Calculated properties

Calculations on delta-Pd2Al3 with MS2 yield a net spin moment of 0.00 Bohr magnetons per atom. Calculations on NaMn3Ti2Ta2O12 [P-1, #2] with DFT (r2SCAN) (remark: the magnetic order is undecided) yield a net spin moment of 0.20 Bohr magnetons per atom. Calculations on Ni8O7 [R-3m, #166] with DFT (r2SCAN) yield a net spin moment of 0.00 Bohr magnetons per atom. With r2SCAN+U+rVV10, we obtain for Ti2O3 [C2/c, #15] (remark: the magnetic order is undecided) a net spin moment of 0.00 Bohr magnetons per atom. Calculations on Mo4NiPt3 [Pmmn, #59] with DFT (r2SCAN) (remark: the magnetic order is undecided) yield a net spin moment of 0.00 Bohr magnetons per atom. Calculations on SrPoO3 [P212121] with DFT (r2SCAN) yield a net spin moment of 0.00 Bohr magnetons per atom. Calculations on ScGaTeS2 [P-3m1, #164] with HSE06+D3 yield a net spin moment of 0.00 Bohr magnetons per atom. Calculations on SrNb2Se4 [Pbcm, #57] with r2SCAN+rVV10 yield a net spin moment of 0.00 Bohr magnetons per atom. Calculations on Ca3AgO [Pm-3m, #221] with DFT (r2SCAN) yield a net spin moment of 0.00 Bohr magnetons per atom. Calculations on ordered Mg0.25Cd0.75Te [I-42m, #121] with DFT (r2SCAN) yield a net spin moment of 0.00 Bohr magnetons per atom. With r2SCANh, we obtain for In2Ga13RhO24 [P1, #1] a net spin moment of 0.00 Bohr magnetons per atom. With r2SCAN+rVV10, we obtain for Ba3Al3As5 [R-3c, #167] a net spin moment of 0.00 Bohr magnetons per atom. Calculations on Au7In8SbSe16 [Pm] with HSEsol yield a net spin moment of 0.00 Bohr magnetons per atom. With r2SCANh, we obtain for Zn18Ga3Al20As19S20 [Cm, #8] a net spin moment of 0.00 Bohr magnetons per atom. Calculations on Ru7PtB16 [Imm2, #44] with DFT (r2SCAN) yield a net spin moment of 0.00 Bohr magnetons per atom. With DFT (r2SCAN), we obtain for CsRhCuAs2 [I-4m2, #119] a net spin moment of 0.00 Bohr magnetons per atom.